DFT results

Task: estimate the hybrid DFT (HSE06) result for HfTiS2Se2 (C2/m, #12) (remark: doubtful: it includes the strain energy of another functional's geometry).
Answer: E_f -1.50 eV per atom